Formula; Space group; Case; Theory; Remark; Result
a free-standing (0001) film of 10 cation layers cut from wurtzite (P63mc) GaN; -; 2×2 cell, with 1 × (N³⁻ added on the positive face and N³⁻ taken off on the negative face) per 35 Å² cell; r²SCAN+rVV10; not checked against measurements; "polar displacement in the film's middle as a share of the bulk's (along the bulk's direction) 98 %; polar displacement of the cations relative to the anions in the film's middle (in-plane magnitude) 0.000 Å; polar displacement of the cations relative to the anions in the film's middle (toward the positive face) 0.630 Å"
CH2OH on CH2CHCH2/Ir(211) at a precoverage of 1.8 CH2CHCH2/nm²; -; surface cell area 1.09 nm²; optB88-vdW//rev-vdW-DF2; the same calculation in rev-vdW-DF2 missed its lab check on clean surfaces; formation energy (against CH4(g), H2O(g) and H2(g)) 0.39 eV
the gas-phase protolysis HfI4 + HN(CH3)2 → Hf(N(CH3)2)I3 + HI; -; -; transition-state theory with Eckart tunneling on ωB97M-V//ωB97X-D3(BJ); this method missed its lab check on rates; "log10 of the reaction probability per collision (100 °C, high-pressure limit) -11.3; log10 of the reaction probability per collision (200 °C, high-pressure limit) -9.9; log10 of the reaction probability per collision (300 °C, high-pressure limit) -9.0; log10 of the reaction probability per collision (400 °C, high-pressure limit) -8.3"
bare SnO2(110) in the rutile structure; -; band of the Mo-O stretch of O bonded to Mo and Sn (one mode per cell) at the reacting site after the step MoO2Cl2 → MoO2Cl* + Cl*, cell area 1.3 nm²; PBEsol; the product may have lower forms; mean length of the stretching bonds 1.789 Å
tantalum nitride; P-62m; ε-phase, shear system (01-10)[2-1-10], fully relaxed except for the applied shear stress; RPBE; -; "true shear stress (at 21% shear strain) 28.6 GPa; true shear stress (at 24.5% shear strain) 31.2 GPa; true shear stress (at 25.4% shear strain) 31.5 GPa; true shear stress (at 26.2% shear strain) 31.3 GPa; true shear stress (at 27.1% shear strain) 30.1 GPa; true shear stress (at 28% shear strain) 27.6 GPa"
vacuum-separated ZrO2 (112) slab containing 8 cation planes and constructed from the tetragonal structure (space group P42/nmc); -; Miller indices referred to a 3.6 × 3.6 × 5.2 Å cell, NH substituted for O, 1 per 37 Å² surface cell on each side; r²SCAN+rVV10; not checked against measurements; "surface stress along the cell's 5.08 Å edge (positive if tensile) -2.66 N/m; surface stress perpendicular to the cell's 5.08 Å edge (positive if tensile) 7.73 N/m; magnitude of the shear surface stress along the cell's 5.08 Å edge 0.02 N/m"
bulk crystalline SrF2; Fm-3m; etch reaction SrF2(s) + 2 CH3COOH(g) → Sr(CH3COO)2(g) + 2 HF(g); r²SCAN+rVV10; -; overall reaction energy per atom removed 3.89 eV
free-standing rutile (P42/mnm) GeO2(110) slab with 6 cation layers; -; 2×1 cell, bare, 2 Y and 1 V_O per 36 Å² cell with Y substituted for Ge, dopants in the outermost cation layer; r²SCAN+rVV10; not checked against measurements; "mean effective coordination number of Y 5.85; mean bond length of Y 2.247 Å; mean Bader charge of Y 2.23 e; shortest distance from Y to Y 3.02 Å; shortest distance from Y to O vacancy 1.28 Å; mean change in the bond vectors far from the dopants 0.01 Å"
an O vacancy holding one H in amorphous In-Si-Zn oxide (In:Si:Zn = 3:1:2); -; -; DD-PBE0; "a learned potential made the glass; not checked against measurements"; "standard deviation over sites of the lowest single-hop barrier (charge +1, from H on metal to a hydroxyl) 0.31 eV; standard deviation over sites of the lowest single-hop barrier (charge +1, H moves among the metals) 0.60 eV"
MoO2Cl2 adsorbed on the clean Nb(110) surface; -; not dissociated, surface concentration 0.81E14 cm-2; rev-vdW-DF2; "the same calculation in r2SCAN+rVV10 missed its lab check; partly dissociated, with a bond stretched by over 18%"; adsorption energy (negative if bound) -6.73 eV
hafnium diboride; P6/mmm; AlB2-type, (10-10)[-12-10] shear, other stress components relaxed; r2SCAN; this method missed its lab check; "ideal shear strength (first peak of the true stress) 41.6 GPa; ratio of the ideal strength to the shear modulus 0.149"
amorphous In-Ga-Zn-O (In:Ga:Zn = 1:1:2); -; "H atom (neighbours Ga at 1.69 Å (which has 3 O), Zn at 1.85 Å (3 O), Zn at 1.92 Å (3 O); nearest O at 2.55 and 2.73 Å) at an O vacancy with one H 3.4 Å away (charge 0; as H on metal; the missing O was bonded to 1 Ga and 3 Zn; the metals nearest to the vacant site are Zn at 1.8 Å, Ga at 1.8 Å, Zn at 2.9 Å, Zn at 3.4 Å and Zn at 3.4 Å)"; HSE06 on r²SCAN geometries; "a learned potential made the glass; this form is never the stable one in HSE06"; net s spin on the atom (in its PAW sphere) 0.001 electrons
Al6Re intermetallic; Cmcm; stoichiometric compound; r²SCAN + transition-state theory with r²SCAN vibrations; "this method missed its lab check on diffusion in compounds; a lower path may exist"; "Arrhenius activation energy at 300 °C of the net-transport (not tracer) diffusivity of Al (along c) 1.75 eV; log10 of the net-transport (not tracer) diffusivity of Al in cm²/s at 100 °C (along c) -25.3; log10 of the net-transport (not tracer) diffusivity of Al in cm²/s at 300 °C (along c) -17.1; log10 of the net-transport (not tracer) diffusivity of Al in cm²/s at 400 °C (along c) -14.8; prefactor of the net-transport (not tracer) diffusivity of Al (along c) 0.02 cm²/s; activation volume of the net-transport (not tracer) diffusivity of Al (along c) 0.55 atomic volumes"
HfO2 with the monoclinic P21/c structure and dual cation substitution by Mg (3.12%) and Ta (6.25%); -; unstressed, disorder represented by a single Hf29Ta2MgO64 quasirandom cell; LDA; -; "mean static permittivity (at fixed strain) 17.9; lowest principal static permittivity (at fixed strain) 14.6; middle principal static permittivity (at fixed strain) 18.6; highest principal static permittivity (at fixed strain) 20.6"
SnF4 (001); -; reaction Sn(HCOO)3* + F* + HCOOH(g) → Sn(HCOO)4* + HF(g) at a top Sn atom (originally bonded to 6 F), 1.65 nm² surface cell; HSE06-D3(BJ)//r²SCAN+rVV10; "not checked against measurements; a state may be metastable"; reaction energy of the ligand's uptake -0.14 eV
amorphous In2O3; -; "In atom (neighbours O at 2.15, 2.20, 2.26, 2.32 and 2.38 Å; H at 1.80 Å; nearest metal In at 3.33 Å; 1.8 Å from the defect) at an O vacancy holding one H (charge +1; as H on metal; the missing O was bonded to 4 In; nearest metals In at 2.0 Å, In at 2.4 Å, In at 2.5 Å, In at 2.6 Å and In at 3.4 Å)"; LAK ΔSCF on r²SCAN geometries; "not checked against measurements; a learned potential made the glass; without the cell's charged background, about 0.2 eV higher per unit of positive charge"; core-level In 3d binding-energy shift (relative to its element's mean in the defect-free film) 0.11 eV